Crystal & Functional & Remark & Result & observed \\
\hline
ZrSe$_{2}$ monolayer/Rh (100) interface & r2SCAN+rVV10 with HSE06 band edges & this method failed a lab check: a barrier's change between two contacts, against spectra & Schottky barrier height for electrons 0.385 eV; Schottky barrier height for holes 0.658 eV & - \\
Pt (111) deposited on X1 oxyorthosilicate-structured La$_{2}$SiO$_{5}$ (100) & r2SCAN+rVV10 with HSE06 band edges & - & Schottky barrier height for electrons 3.55 eV & - \\
Co(0001) on HfO2(210) (polar orthorhombic hafnia structure) & r2SCAN+rVV10 with HSE06 band edges & - & Schottky barrier height for electrons 2.64 eV & - \\
monolayer WS2 on TiSe2 & r2SCAN+rVV10 with HSE06 band edges & this method failed a lab check: a barrier's change between two contacts, against spectra & Schottky barrier height for electrons 1.59 eV; Schottky barrier height for holes 0.479 eV & - \\
Fm-3m TiN(100) on F-43m ZnTe(100) & r2SCAN+rVV10 with HSE06 band edges & this method failed a lab check: a barrier's change between two metals on one substrate & Schottky barrier height for electrons 0.994 eV; Schottky barrier height for holes 1.04 eV & - \\
tetragonal TiAlN$_{2}$ (001) [rock salt (100)] deposited on orthorhombic BaI$_{2}$ (100) & r2SCAN+rVV10 with HSE06 band edges & this method failed a lab check: a barrier's change between two metals on one substrate & Schottky barrier height for electrons 0.211 eV; Schottky barrier height for holes 3.69 eV & - \\
hexagonal Re (10-11) deposited on monoclinic Lu$_{2}$SiO$_{5}$ (20-1) & r2SCAN+rVV10 with HSE06 band edges & this method failed a lab check: a barrier's change between two metals on one substrate & Schottky barrier height for electrons 2.48 eV; Schottky barrier height for holes 4.04 eV & - \\
face-centered cubic Al (111) deposited on cubic HfO$_{2}$ (111) & r2SCAN+rVV10 with HSE06 band edges & this method failed a lab check: a barrier's change between two metals on one substrate & Schottky barrier height for electrons 1.37 eV; Schottky barrier height for holes 4.06 eV & Al on HfO2: Schottky barrier for electrons = 2.3 eV (film, zero-field, Al/HfO2/SiO2/Si stack, internal photoemission) \\
cubic TbHg (100) deposited on monoclinic Ga$_{2}$O$_{3}$ (100) & r2SCAN+rVV10 with HSE06 band edges & this method failed a lab check: a barrier's change between two metals on one substrate; 4f levels left out & Schottky barrier height for electrons -0.0197 eV; Schottky barrier height for holes 4.19 eV & - \\
hexagonal La (0001) deposited on cubic BaF$_{2}$ (111) & r2SCAN+rVV10 with HSE06 band edges & this method failed a lab check: a barrier's change between two metals on one substrate & Schottky barrier height for electrons 1.52 eV; Schottky barrier height for holes 7.31 eV & - \\
Bi(0001) on BaO(001) (rock salt structure) & r2SCAN+rVV10 with HSE06 band edges & - & Schottky barrier height for electrons 1.99 eV & - \\
Bi/AlP (001) & r2SCAN with HSE06 band edges & this method failed a lab check: a barrier's change between two contacts on one III–V crystal; this method failed a lab check: a barrier's change between two nitrides or other such compounds on Si or Ge & Schottky barrier height for electrons 0.495 eV; Schottky barrier height for holes 1.76 eV & - \\